According to ωB97M-V//ωB97X-D3(BJ), gaseous Co(SiH3) (name: (silyl)cobalt) has a Co 3d component of the MO emptied upon vertical ionization of 61 %, a Co 4s component of the MO emptied upon vertical ionization of 31 %, a Si 3p component of the MO emptied upon vertical ionization of 7 % and an RMS radius of the vertically ionized orbital of 1.3 Å.
According to transition-state theory on r2SCAN+rVV10, HfCl4 adsorbed on a full inhibitor layer of butanal (bound by butanal → C4H7O* + ½ H2; 5.9 per nm²), less one molecule per cell, on bare Mo(110) (1.54 nm² cell, gas at 10 Pa) (remark: not checked against measurements; the adsorbed precursor has a lower state, perhaps behind a barrier; with estimated vibrations) has a log10 of the equilibrium fractional coverage by the intact molecule at 250 °C, ignoring reactions of -9.2.
At the r2SCAN+rVV10 level, HCl on an unsupported h-BN monolayer (molecular adsorption, coverage 0.74 nm⁻²) shows a shortest H···N hydrogen-bond distance (adsorbate Cl-H donor) of 2.10 Å and a largest Cl-H bond length change, adsorbed minus free molecule of 0.015 Å.
According to PBEsol (partly with r2SCAN force constants) + T-matrix and Boltzmann transport, F on O's site in ZnInGaO4 (R3m) (ordered model, (1 Ga + 3 Zn)-coordinated O site, charge +1, no free-carrier scattering, averaged over directions) (remark: the same calculation in r2SCAN missed its lab check on dopants that give free carriers; the defect's scattering is probably a little low; the real, disordered material conducts heat much less well) has a lattice thermal conductivity κL (300 K, 1e17 defects/cm³) of 23.2 W/mK, a κ_lat(300 K) at a defect concentration of 1×10¹⁸ cm⁻³ of 23.2 W/mK, a κph (T = 300 K, n_def = 1 × 10¹⁹ cm⁻³) of 22.7 W/mK, a phononic thermal conductivity at 300 K with 1 × 10²⁰ defects per cubic centimeter of 20.2 W/mK and a lattice thermal conductivity at 300 K for a defect concentration of 1 × 10²¹ cm⁻³ of 13.6 W/mK.
According to LDA, wurtzite Al0.75Sc0.25N:Si with 6.25% cation-site substitution and 2.08% of cation sites vacant for charge compensation ((0001) layer biaxially strained by +2%, one Al32Sc12Si3N48 quasirandom cell, no configurational averaging) (remark: not checked against measurements) has a static dielectric constant perpendicular to c at fixed strain of 9.91 and an ε33^S (static) of 14.68.
According to r2SCAN + dilute-defect thermodynamics, a molybdenum interstitial in Mo3Al8 (C2/m, monoclinic) (most favourable hollow-site position identified, excluding dumbbell configurations, for the cell choice with β = 101°) (remark: not checked against measurements; uses lower magnetic states in which it wasn't relaxed) has an effective formation energy at 300 °C in the stoichiometric crystal of 5.95 eV, an effective defect formation energy E_f,eff from the local Arrhenius slope of concentration at 300 °C, off-stoichiometric with 0.2 at.% excess Al of 7.51 eV and an effective defect formation energy E_f,eff from the local Arrhenius slope of concentration at 300 °C, off-stoichiometric with 0.2 at.% excess Mo of 4.58 eV.
According to transition-state theory on r2SCAN+rVV10, the reaction [C4H9N]H* + HfCp(NMe2)3 → [C4H9N]Hf(C5H5)(NMe2)2* + HNMe2 (HfCp(NMe2)3 = (cyclopentadienyl)tris(dimethylamido)hafnium) at a full inhibitor layer of butylamine (bound by BuNH2 + OH* → C4H10N* + H2O; 4.2 per nm²) on amorphous HfO2 with 6.7 OH per 100 Å² of surface (1.19 nm² surface unit cell, gas-phase pressure of 10 Pa) (remark: not checked against measurements; a higher saddle may lie on the way; one patch of a glass that a learned potential made; with estimated vibrations) has an Arrhenius activation energy referenced to the adsorbed state at 250 °C of 2.95 eV, a log10 of the pre-exponential factor for the reaction from the adsorbed state in s⁻¹ at 250 °C of 8.1, a log10[k(250 °C)/s⁻¹] for the adsorbed precursor state reacting of -20.3, a log10 of the reverse rate constant in s⁻¹ at 250 °C of 7.6 and a log10 of the reactive sticking coefficient at 250 °C of -32.4.
According to PBE0-D3(BJ)//ωB97X-D3(BJ), the dissociative attachment process e + PdF2 → F⁻ + PdF in the gas phase (remark: not checked against measurements; a ground state's spin is unsure) has a thermodynamic energy threshold E_thr at 0 K of -0.15 eV.
According to HSE06-D3//r2SCAN+rVV10, trisilylamine adsorbed on bare α-Al2O3(0001) (coverage 0.73 per nm², reacted: split into Si3NH8 (on Al and O) and H (on Al), 1 Si-H bond opened) (remark: not checked against measurements; other products may be lower) has a reactive chemisorption energy, gas-phase reference (negative = exothermic) of -2.90 eV.
At the rev-vdW-DF2//r2SCAN+rVV10 level, the reaction H2S(g) → S(surface) + H2(g) on clean Ni(111) surface after uptake of 9.6 S atoms/nm² (periodic surface cell, 0.62 nm² in area) (remark: r2SCAN+rVV10 missed its lab check; a rebuilt layer, which a real surface needn't reach; its electronic state is in doubt) shows a ΔEr averaged over coverage from 0 to this value of -1.48 eV.
At the HSE06 level, interstitial H near the interface of SiO2 on the polar faces of 4H-SiC (1.2 Å into the amorphous SiO2 from interface 1, the Si face, (0001), of 4H-SiC against SiO2, bonded to 1 C at charge +2, bonded to 1 Si at charge -1) (remark: one site in one model; this method missed its lab check) shows a C-13 Fermi contact hyperfine constant A_iso of the most spin-polarized atom, charge state +2 of 71.0 MHz.
According to optB88-vdW//r2SCAN+rVV10, bis(ethylcyclopentadienyl)ruthenium adsorbed on a full inhibitor layer of acetylacetone (enol) (bound by Hacac → C5H7O2* + ½ H2; 2.7 per nm²) on bare Co(0001) (1.47 nm² cell) (remark: not checked against measurements) has a molecular E_ads, negative for exothermic adsorption of -0.95 eV.
According to r2SCAN+rVV10//rev-vdW-DF2, the reaction 3 Ir(acac)(CO)2(g) + 10 SiH2I2(g) → Ir3Si5(s) + 3 CH3C(O)CHCCH2(g) + 5 SiI4(g) + 3/2 CO2(g) + 9/2 CO(g) + 10 H2(g) + 3/2 H2O(g) (acac: acetylacetonate) (remark: this method missed its lab check, putting depositions too far uphill) has a reaction energy without zero-point or thermal corrections of 2.75 eV, a free energy change of the reaction at 200 °C, 1 bar of each gas of -5.26 eV, a free energy change of the reaction at 300 °C, 1 bar of each gas of -6.73 eV and a free energy change of the reaction at 400 °C, 1 bar of each gas of -8.22 eV.
At the PBE0-D3(BJ) on r2SCAN+rVV10 geometries level, the reaction Si-Si + H2O → Si-OH + H-Si of one molecule with one Si-Si bond in non-crystalline SiC hydrogenated to 42 at.% H (cell formula Si40C44H60) (minimum from a search over such bonds) (remark: barely checked against measurements; the glass is a bond-switching model; probably about 0.2 eV too low, to judge by coupled cluster on molecules) shows a TS energy (relative to the isolated molecule and bare glass) of 1.42 eV.
At the ωB97M-V/SMD//B3LYP-D4 level, the first transition state in the aqueous cleavage of the Si-O bond of Si(OSiH3)(OH)2-OSiH3 (a cluster model of SiO2) by HF (1 further explicit water, etchant at 1 mol/L, associative path; at this point: Si-F forms and 2 H transfers) shows a Si–O(leaving group) Wiberg bond index of 0.63, a central Si atomic charge (IAO) of 1.91 e, a net atomic charge of the leaving O from IAO population analysis of -1.04 e and a WBI of the forming Si–F bond of 0.26.
At the r2SCAN level, interstitial H in amorphous In-Ga-Zn oxide (In:Ga:Zn = 1:2:1) (mean over sites) (remark: a learned potential made the glass; not checked against measurements; the RPA puts such levels lower in energy; some of its traps are shallow in r2SCAN, and may ionise in a larger cell) shows a transition level (+/−) below Ec of -0.71 eV and an E_CBM − ε(+1/-1), with any energy-lowering hop made in each charge state of -0.72 eV.
According to CCSD(T)//PBE0-D3(BJ), the gas-phase reaction NbF5(NMe3) → NbF5 + NMe3 (remark: not checked against measurements) has a ΔH_diss(298 K) of the bond of 139.1 kJ mol⁻¹.
At the r2SCAN+rVV10//rev-vdW-DF2 level, solid C2H4Cl6Ge2 (SMILES [Cl][Ge]([Cl])([Cl])[CH2][CH2][Ge]([Cl])([Cl])[Cl]) (molecular crystal, space group P21/c, Z = 2 in the primitive cell, hypothetical structure based on the Si analogue) (remark: the same calculation in rev-vdW-DF2 missed its lab check on differences between like compounds; melting and decomposition are ignored) shows a log10(p_vap/Pa) at 0 °C of -1.2, a log10(p_vap/Pa) at 25 °C of 0.3, a log10(p_vap/Pa) at 50 °C of 1.5, a log10(p_vap/Pa) at 100 °C of 3.4 and a subl. temp. (VP = 1 mmHg) of 339 K.
At the PBEsol ΔSCF on r2SCAN+rVV10 geometries level, a Mo atom (in Cl4Mo; bonded to 4 Cl, and to 3 Ru of the surface) of reacted MoCl5 (split into Cl4Mo (on Ru) and Cl (on Ru)) on Ru(0001) with one hcp-bound O atom per four top-layer Ru atoms (2×2 periodicity) (adsorption density 0.99 nm⁻²) (remark: its lab check passed, but had no case like this; its calibration, in a metal, may not carry over; other products may be lower; less sure for a transition metal in a compound) shows a Mo 3d5/2 core-level binding energy (CLBE, Fermi-level reference, aligned to one measured peak) of 228.50 eV.
According to r2SCAN+rVV10//rev-vdW-DF2, decomposition of adsorbed HCOOH to adsorbed HCO and adsorbed OH on the Ir(111) surface (remark: the same calculation in rev-vdW-DF2 missed its lab check) has an activation energy from the adsorbed reactant of 0.32 eV and a TS energy vs. gas-phase reactant of -0.65 eV.
According to r2SCAN, Cr substituting for Ga at a c-type threading screw dislocation (TSD) in GaN (P63mc, hexagonal) (screw dislocation, b = [0001], line parallel to b, lowest-energy core configuration found, 1 defect per 10.4 Å of dislocation length) (remark: not checked against measurements; an electronic state is unsure) has a +1/0 charge-state transition energy at the dislocation core, referenced to the bulk valence band edge of 1.51 eV and a (+1/0) transition level above the bulk valence band maximum for the defect in bulk material of 1.82 eV.
According to r2SCAN+rVV10, Si(110), with one H on each top Si atom, after adsorbing 3.2 H per nm² (1.25 nm² cell) (remark: a rebuilt layer, which a real surface needn't reach) has an initial mean Bader charge of surface Si later bonded to 1 added H of 0.45 e, a ⟨q_Bader⟩ after modification, surface Si coordinated by 1 added H of 1.14 e, a pre-modification average Si–Si back-bond distance (bonds that remain unbroken) at surface Si sites that bind 1 added H of 2.349 Å and a final mean length of surviving Si–Si back bonds at surface Si coordinated by 1 added H of 2.342 Å.
According to LAK, Rh5B4 (P63/mmc, hexagonal) (structure optimized with r2SCAN) has a G/A (ballistic) across (0001) of 0.475 ×10¹⁵ S/m², a G/A (ballistic) across (10-10) of 0.451 ×10¹⁵ S/m², a G/A (ballistic) across (11-20) of 0.459 ×10¹⁵ S/m² and a G/A (ballistic) across (10-11) of 0.454 ×10¹⁵ S/m².
According to optB88-vdW//rev-vdW-DF2, the reaction SiN(CH3)2* + H* → HN(CH3)2* + Si* on Si-terminated TiSi(210) (axes b < c < a) (remark: not checked against measurements) has a ΔE_rxn (species adsorbed separately) of 0.05 eV.
According to RPBE, Al substituting for Ru at the Σ9 (221)[1-10] symmetric tilt grain boundary in CsCl-type RuAl (1.25 solute atoms per nm²) (remark: not checked against measurements) has a ΔE_seg, most stable site, referenced to the like site in bulk RuAl (negative for binding) of -0.85 eV.
At the optB88-vdW//rev-vdW-DF2 level, Si2Cl6 on Si-terminated C54-TiSi2(111) (remark: the same calculation in rev-vdW-DF2 missed its lab check on binding energies) shows a free energy of adsorption with harmonic vibrational contributions at 200 °C and 10 Pa of 0.67 eV, a free energy of adsorption with harmonic vibrational contributions at 300 °C and 10 Pa of 0.92 eV and a free energy of adsorption with harmonic vibrational contributions at 400 °C and 10 Pa of 1.18 eV.
At the HSE06 on r2SCAN geometries level, an O atom (bonded to 1 In, 1 Ga and 1 Zn; 3.06 Å from the defect) at interstitial H (charge -1; as H on metal; nearest metals In at 1.7 Å, Ga at 2.5 Å, Ga at 2.6 Å, Zn at 3.2 Å and Ga at 3.3 Å) in amorphous 2:2:1 indium-gallium-zinc oxide (remark: such values missed their lab check; a learned potential made the glass; usually not the lowest form at this charge; includes a lasting rearrangement of the glass; the sign means little, as η is near 1) shows a ¹⁷O C_Q of -3.49 MHz.
At the r2SCAN+rVV10 level, a top La atom (originally bonded to 9 F) carrying 1 acnac (the surface has 1 F fewer; acnac = 4-iminopent-2-en-2-olate) on LaF3(0001) (1.33 nm² cell) shows a La Bader charge of 2.36 e, a combined Bader charge of the ligands of -0.69 e, a La atom outward displacement of 0.13 Å, a shortest bond length between the La atom and the surface of 2.42 Å and a number of remaining La–surface bonds of 8.
At the r2SCAN level, an oxygen interstitial in ZnO (charge state 0) (remark: such values missed their lab check) shows an O 1s binding energy shift relative to defect-free bulk in the initial-state approximation (single atom 0.0 Å from the defect centre) of 0.96 eV, an O 1s binding energy shift relative to defect-free bulk in the initial-state approximation (single atom 1.5 Å from the defect centre) of 0.89 eV, an initial-state contribution to the O 1s XPS binding-energy shift from the pristine crystal, averaged over 2 atoms 2.8 Å from the defect centre of -0.14 eV, an initial-state contribution to the O 1s XPS binding-energy shift from the pristine crystal, averaged over 2 atoms 3.0 Å from the defect centre of -0.02 eV, an O 1s binding energy shift relative to defect-free bulk in the initial-state approximation (single atom 3.1 Å from the defect centre) of 0.08 eV and an initial-state contribution to the O 1s XPS binding-energy shift from the pristine crystal, averaged over 2 atoms 3.3 Å from the defect centre of 0.13 eV.
At the HSE06 on r2SCAN+rVV10 geometries level, Si-substituted Pca2₁ HfO2, 6.25% of cation sites (σ = 0, Hf30Si2O64 SQS (one configuration), homogeneous P reversal through Pbcm, O anions traversing the metal planes) shows a calculated bandgap energy (at the transition state) of 5.71 eV.
At the PW6B95-D3(BJ)//ωB97X-D3(BJ) level, the gas-phase protolysis WOF4 + HCl → WOClF3 + HF (remark: the same calculation in ωB97M-V missed its lab check on activation energies) shows a ΔH‡(298 K) relative to separated reactants on the singlet surface of 47.6 kJ mol⁻¹.
At the r2SCAN-D4/SMD//B3LYP-D4 with no outer waters level, the aqueous conversion of [W(OH)5(H2O)]⁻ (distorted octahedral, triplet) to [WO(OH)3]⁻ (square planar, singlet) (liquid water as the balancing species) (remark: not checked against measurements) shows a standard-state Gibbs free energy change (25 °C) of -7.7 kJ mol⁻¹.